First-principles data

Formula & Space group & Functional & Remark & Formation energy [eV per atom] \\
\hline
tetragonal NaMg4PAs2 & P4/mmm & PET-MAD-S 1.6+D3(BJ) (machine-learned potential) & - & -0.72 \\
WRuCoNi & Pmmm & DFT-r2SCAN & - & 0.02 \\
tetragonal SrRuP & P4/nmm & SCAN & doubtful: it includes the strain energy of another functional's geometry & -0.94 \\
tetragonal TiWN2 & I4_1/amd & SevenNet-l3i5 (machine-learned potential) & - & -0.84 \\
A15 Nb3Rh & - & DFT-PBEsol & - & -0.29 \\
rhombohedral NaBrCl2 & R-3m & DFT-PBEsol & - & -0.91 \\
Sr2CdO3 & P-3m1 & mBEEF & - & -2.37 \\
tetragonal K5LiO2Po & P4/mmm & DFT-r2SCAN & - & -1.25 \\
tetragonal Mo2RhCu & P4/mmm & DFT (LDA) & doubtful: it includes the strain energy of another functional's geometry & 0.07 \\
orthorhombic MgHfO3 & Cmcm & mBEEF & - & -3.30 \\
monoclinic Bi2InSe4Cl & C2/m & rev-vdW-DF2 & doubtful: it includes the strain energy of another functional's geometry & -0.55 \\
tetragonal Mg2TaIn & P4/mmm & DFT-r2SCAN & - & 0.15 \\